amorphous Si65Y27Al8 oxynitride with 20% N by r²SCAN+rVV10 (remark: a learned potential made the glass) -> density ρ 3.41 g cm⁻³
Te-Sb glass (14 at.% Sb, balance Te) by r²SCAN+rVV10 (remark: a learned potential made the glass) -> density ρ 5.826 g cm⁻³, Young's modulus of elasticity 19.543 GPa, ⟨CN⟩ 2.415, mean nearest-neighbour bond distance 2.878 Å, ΔEf 0.085 eV atom⁻¹